We ran PBEsol on Ti3Zn2In (space group P4/mmm) and found that its lowest zone-centre optic mode frequency (negative when imaginary) is 87.22 cm-1.

We ran PBEsol on Si<sub>9</sub>C (space group R3m) and found that its lowest zone-centre optic mode frequency (negative when imaginary) is 79.73 cm-1.

When Ag<sub>2</sub>ScF<sub>5</sub> (space group Immm) is calculated with r2SCAN+D3(BJ)-ATM, the lowest zone-centre optic mode frequency (negative when imaginary) is 72.89 cm-1, the average ε<sub>∞</sub> is 2.837 and the mean long-wavelength refractive index is 1.684.

When MnZn<sub>2</sub>CoSe<sub>4</sub> (space group P-42m) (-0.75% [001] uniaxial strain) is calculated with PBEsol (remark: doubtful), the lowest zone-centre optic mode frequency (negative when imaginary) is 57.63 cm-1.

We ran r2SCAN+rVV10 on PtSnO (space group P3m1) and found that its lowest zone-centre optic mode frequency (negative when imaginary) is 120.2 cm-1.

When SrOBr (space group C2/m) (pressure: 3 GPa) is calculated with r2SCAN+D3(BJ), the lowest zone-centre optic mode frequency (negative when imaginary) is 83.53 cm-1.

We ran PBEsol on TaCo<sub>3</sub>S<sub>4</sub> (space group P-43m) (remark: not the ground state; doubtful: the run may have ended in a false, metastable or unconverged electronic or spin state) and found that its lowest zone-centre optic mode frequency (negative when imaginary) is 102.6 cm-1.

When TaPt<sub>6</sub>Sn (space group P4/mmm) is calculated with PBEsol, the lowest zone-centre optic mode frequency (negative when imaginary) is 59.08 cm-1.

When V<sub>4</sub>WRu (space group Cmmm) (-1% biaxial strain parallel to (001)) is calculated with PET-MAD-S 1.6 (machine-learned potential), the lowest zone-centre optic mode frequency (negative when imaginary) is 156.2 cm-1.

When Au2BrI (space group P-421m) (at 2 GPa) is calculated with r2SCAN+D3(BJ), the lowest zone-centre optic mode frequency (negative when imaginary) is 24.35 cm-1.

We ran PBEsol on Ag<sub>2</sub>HgBr<sub>2</sub>I<sub>2</sub> (space group P1) ((010) biaxial strain, ε<sub>∥</sub> = +1.5%, ε<sub>⊥</sub> = 0) and found that its lowest zone-centre optic mode frequency (negative when imaginary) is 26.41 cm-1.

We ran r2SCAN on monoclinic InVO<sub>4</sub> (space group C2/m) and found that its lowest zone-centre optic mode frequency (negative when imaginary) is 41.00 cm-1.

We ran HSE06 on Tl<sub>4</sub>Bi (space group P-3m1) and found that its lowest zone-centre optic mode frequency (negative when imaginary) is 19.63 cm-1.

We ran MACE-MPA-0+D3(BJ) (machine-learned potential) on CsRbCdMg2O4 (space group Cm) and found that its lowest zone-centre optic mode frequency (negative when imaginary) is 29.52 cm-1.

We ran HISS on YZrZn<sub>2</sub> (space group Fm-3m) and found that its lowest zone-centre optic mode frequency (negative when imaginary) is 133.4 cm-1.

We ran PBEsol on K2BaMo2O8 (space group R-3m) (+2% uniaxial strain along [1-100]) and found that its lowest zone-centre optic mode frequency (negative when imaginary) is -42.50 cm-1, its average ε<sub>∞</sub> is 3.110 and its mean long-wavelength refractive index is 1.763.

When ordered GaAlTe<sub>2.5</sub>Se<sub>0.5</sub> (space group Cm) is calculated with PET-OMat-S+D3(BJ) (machine-learned potential), the lowest zone-centre optic mode frequency (negative when imaginary) is 36.23 cm-1.

We ran PET-OMat-S+D3(BJ) (machine-learned potential) on Mg<sub>4</sub>BiPN<sub>6</sub> (space group Cm) and found that its lowest zone-centre optic mode frequency (negative when imaginary) is 154.2 cm-1.

When Nb<sub>4</sub>B<sub>2</sub>SnS (space group P-6m2) is calculated with r2SCAN, the lowest zone-centre optic mode frequency (negative when imaginary) is 91.37 cm-1.

We ran PET-MAD-S 1.6 (machine-learned potential) on Zr3AgZn2 (space group P4/mmm) (-1.6% biaxial strain in the (001) plane) and found that its lowest zone-centre optic mode frequency (negative when imaginary) is 82.42 cm-1.

When Fe<sub>5</sub>NiGa<sub>2</sub> (space group I4/mmm) (-1% biaxial strain parallel to (100)) is calculated with r2SCAN, the lowest zone-centre optic mode frequency (negative when imaginary) is 100.1 cm-1.

We ran rVV10 on CO (space group Pnma) and found that its lowest zone-centre optic mode frequency (negative when imaginary) is 40.16 cm-1.

When LiLuZn (space group P-62m) is calculated with SevenNet-l3i5 (machine-learned potential), the lowest zone-centre optic mode frequency (negative when imaginary) is 73.21 cm-1.

When ordered NiSn<sub>1.25</sub>Ge<sub>0.75</sub> (space group P-43m) (+2.4% [001] uniaxial strain) is calculated with PBEsol, the lowest zone-centre optic mode frequency (negative when imaginary) is 54.96 cm-1.

When SnHg<sub>2</sub>Zn<sub>2</sub>Te<sub>5</sub> (space group R3m) is calculated with PET-MAD-S 1.6 (machine-learned potential), the lowest zone-centre optic mode frequency (negative when imaginary) is 17.90 cm-1.

When La<sub>2</sub>Ag<sub>2</sub>O<sub>5</sub> (space group C2/m) (pressure: 2 GPa) is calculated with PET-OMAD-S (machine-learned potential), the lowest zone-centre optic mode frequency (negative when imaginary) is 64.48 cm-1.

When Al<sub>3</sub>NAs<sub>2</sub> (space group I-4m2) (pressure: 16 GPa) is calculated with PBEsol, the lowest zone-centre optic mode frequency (negative when imaginary) is 49.58 cm-1.

We ran PBEsol on CdAl4As4S (space group R3m) (+1% biaxial strain in the (10-10) plane, other dimensions held) and found that its lowest zone-centre optic mode frequency (negative when imaginary) is 40.97 cm-1.

We ran PBEsol on BaPd2 (space group P6/mmm) and found that its lowest zone-centre optic mode frequency (negative when imaginary) is 70.97 cm-1.

We ran PET-OMAD-S (machine-learned potential) on Zr<sub>3</sub>Pd<sub>4</sub>As<sub>4</sub> (space group I-42m) and found that its lowest zone-centre optic mode frequency (negative when imaginary) is 66.26 cm-1.

When antiperovskite Y<sub>3</sub>TlC is calculated with LDA, the lowest zone-centre optic mode frequency (negative when imaginary) is 79.98 cm-1.

When SrGeF (space group R-3m) is calculated with SevenNet-0+D3(BJ) (machine-learned potential), the lowest zone-centre optic mode frequency (negative when imaginary) is 67.54 cm-1.